{"compound": "reaction SeF3⁺(g) → SeF2⁺(g) + F(g)", "method": "ωB97M-V//ωB97X-D3(BJ)", "remark": "not checked against measurements", "dissociation energy at 0 K [eV]": 3.72}
{"compound": "reaction Si(SiH3)F2⁺(g) → Si(SiH3)F(g) + F⁺(g)", "method": "ωB97M-V//ωB97X-D3(BJ)", "remark": "not checked against measurements", "dissociation energy at 0 K [eV]": 15.37}
{"compound": "H atom loss from the rearranged gas-phase IrH2F2⁺ ion to give IrHF2⁺", "method": "ωB97M-V//ωB97X-D3(BJ)", "remark": "not checked against measurements", "dissociation energy at 0 K [eV]": 3.54}
{"compound": "the gas-phase dissociation SiHFClBr⁻ → SiHFBr⁻ + Cl", "method": "ωB97M-V//ωB97X-D3(BJ)", "remark": "not checked against measurements", "dissociation energy at 0 K [eV]": 3.04}
{"compound": "gas-phase dissociation GeH2(tBu)⁻ → GeH(tBu)⁻ + H", "method": "ωB97M-V//ωB97X-D3(BJ)", "remark": "not checked against measurements", "dissociation energy at 0 K [eV]": 3.04}
{"compound": "gas-phase dissociation HfCp2(OMe)⁺ → HfCp2 + OCH3⁺ (rearranged)", "method": "ωB97M-V//ωB97X-D3(BJ)", "remark": "not checked against measurements; a ground state's spin is unsure", "dissociation energy at 0 K [eV]": 6.85}
{"compound": "the gas-phase dissociation AlCl2(OH2)⁺ → AlCl2⁺ + H2O", "method": "ωB97M-V//ωB97X-D3(BJ)", "remark": "not checked against measurements", "dissociation energy at 0 K [eV]": 2.35}
{"compound": "the gas-phase dissociation CF3CH2I⁺ → CF3 + CH2I⁺", "system": "parent molecule: 1,1,1-trifluoro-2-iodoethane", "method": "ωB97M-V//ωB97X-D3(BJ)", "remark": "not checked against measurements", "dissociation energy at 0 K [eV]": 2.78}
{"compound": "gas-phase dissociation RhCp(C4H6)⁻ → Rh(C4H6) + Cp⁻", "system": "ligand: butadiene", "method": "ωB97M-V//ωB97X-D3(BJ)", "remark": "not checked against measurements; the ion is at best metastable", "dissociation energy at 0 K [eV]": 2.26}
{"compound": "gas-phase dissociation BMeI⁺ → BMe⁺ + I", "method": "ωB97M-V//ωB97X-D3(BJ)", "remark": "not checked against measurements", "dissociation energy at 0 K [eV]": 4.66}
{"compound": "unimolecular decomposition Re(O)H⁻ → H⁻ + ReO in vacuum", "method": "ωB97M-V//ωB97X-D3(BJ)", "remark": "not checked against measurements; a ground state's spin is unsure; lacks the spin-orbit correction", "dissociation energy at 0 K [eV]": 3.82}
{"compound": "gas-phase dissociation Sb(OMe)3⁻ → Sb(OMe)2 + OCH3⁻", "method": "ωB97M-V//ωB97X-D3(BJ)", "remark": "not checked against measurements", "dissociation energy at 0 K [eV]": 1.95}
{"compound": "the gas-phase dissociation Htriaz⁺ (rearranged) → (CH3)2CHNHNNC(CH3)2 + H⁺", "system": "parent molecule: 1,3-diisopropyltriazene", "method": "ωB97M-V//ωB97X-D3(BJ)", "remark": "not checked against measurements; the ion is at best metastable", "dissociation energy at 0 K [eV]": 9.29}
{"compound": "gas-phase dissociation Mo(NtBu)Me2⁻ → Mo(NtBu)Me⁻ + CH3", "method": "ωB97M-V//ωB97X-D3(BJ)", "remark": "not checked against measurements; a ground state's spin is unsure", "dissociation energy at 0 K [eV]": 2.53}
{"compound": "the gas-phase dissociation AsH(NMe2)⁺ → AsH + NMe2⁺", "method": "ωB97M-V//ωB97X-D3(BJ)", "remark": "not checked against measurements; a ground state's spin is unsure; the ion is taken intact, though it has a lower isomer", "dissociation energy at 0 K [eV]": 4.39}
{"compound": "gas-phase dissociation TiF4(CO)⁺ (in loosely held pieces) → TiF3(CO)⁺ + F", "method": "ωB97M-V//ωB97X-D3(BJ)", "remark": "not checked against measurements; DFT may falsely share the charge between the ion's pieces", "dissociation energy at 0 K [eV]": 1.33}
{"compound": "the gas-phase dissociation CF3CH2I⁻ → CF3 + CH2I⁻", "system": "parent molecule: 1,1,1-trifluoro-2-iodoethane", "method": "ωB97M-V//ωB97X-D3(BJ)", "remark": "not checked against measurements", "dissociation energy at 0 K [eV]": 4.14}
{"compound": "dissociation of gaseous Mo(NH2)4⁻ into Mo(NH2)3⁻ and NH2", "method": "ωB97M-V//ωB97X-D3(BJ)", "remark": "not checked against measurements; a ground state's spin is unsure", "dissociation energy at 0 K [eV]": 2.85}
{"compound": "gas-phase dissociation ZrCl4(py)⁻ → ZrCl4⁻ + pyridine", "system": "py: pyridine", "method": "ωB97M-V//ωB97X-D3(BJ)", "remark": "not checked against measurements", "dissociation energy at 0 K [eV]": 0.74}
{"compound": "reaction ZrCl4(NH3)⁺(g) → ZrCl3(NH3)⁺(g) + Cl(g)", "method": "ωB97M-V//ωB97X-D3(BJ)", "remark": "not checked against measurements", "dissociation energy at 0 K [eV]": 0.98}
{"compound": "unimolecular decomposition OCH2CF3⁻ → O⁻ + CF3CH2 in vacuum", "system": "parent molecule: 2,2,2-trifluoroethoxyl radical", "method": "ωB97M-V//ωB97X-D3(BJ)", "remark": "not checked against measurements", "dissociation energy at 0 K [eV]": 4.94}
{"compound": "InClI⁻ formation by gas-phase elimination of atomic I from InClI2⁻", "method": "ωB97M-V//ωB97X-D3(BJ)", "remark": "not checked against measurements", "dissociation energy at 0 K [eV]": 1.66}
{"compound": "the gas-phase dissociation Al(dmae)⁺ → Al⁺ + dmae", "system": "dmae: 2-dimethylaminoethoxo", "method": "ωB97M-V//ωB97X-D3(BJ)", "remark": "not checked against measurements; unsure, as CCSD(T) disagrees", "dissociation energy at 0 K [eV]": 4.11}
{"compound": "the gas-phase dissociation GeHBr3⁺ → GeHBr2 + Br⁺", "method": "ωB97M-V//ωB97X-D3(BJ)", "remark": "not checked against measurements", "dissociation energy at 0 K [eV]": 4.70}
{"compound": "reaction HfH2Cl⁺(g) → HfHCl⁺(g) + H(g)", "method": "ωB97M-V//ωB97X-D3(BJ)", "remark": "not checked against measurements", "dissociation energy at 0 K [eV]": 2.96}
{"compound": "Al⁻ + NCO dissociation channel of gaseous Al(NCO)⁻", "method": "ωB97M-V//ωB97X-D3(BJ)", "remark": "not checked against measurements; more diffuse functions might bind the anion more", "dissociation energy at 0 K [eV]": 5.12}
{"compound": "gas-phase dissociation Ge(hmds)⁺ → Ge + hmds⁺ (rearranged)", "system": "hmds: bis(trimethylsilyl)amido", "method": "ωB97M-V//ωB97X-D3(BJ)", "remark": "not checked against measurements; an atom's spin-orbit lowering may be too small", "dissociation energy at 0 K [eV]": 3.67}
{"compound": "the gas-phase dissociation SnH3(SH)⁺ → SnH3 + SH⁺", "method": "ωB97M-V//ωB97X-D3(BJ)", "remark": "not checked against measurements", "dissociation energy at 0 K [eV]": 4.23}
{"compound": "gas-phase dissociation GaEt3⁻ → GaEt2⁻ + C2H5", "method": "ωB97M-V//ωB97X-D3(BJ)", "remark": "not checked against measurements; the ion is at best metastable", "dissociation energy at 0 K [eV]": 1.85}
{"compound": "gas-phase dissociation SnH3(NHtBu)⁻ → SnH2(NHtBu)⁻ + H", "method": "ωB97M-V//ωB97X-D3(BJ)", "remark": "not checked against measurements; the ion is at best metastable", "dissociation energy at 0 K [eV]": 0.89}
{"compound": "IrCl2⁻ formation by gas-phase elimination of atomic F from IrFCl2⁻", "method": "ωB97M-V//ωB97X-D3(BJ)", "remark": "not checked against measurements", "dissociation energy at 0 K [eV]": 3.49}
{"compound": "breakup of free HfCl2(NH2)2⁺ into the NH2⁺ fragment ion and its neutral partner HfCl2(NH2)", "method": "ωB97M-V//ωB97X-D3(BJ)", "remark": "not checked against measurements", "dissociation energy at 0 K [eV]": 6.51}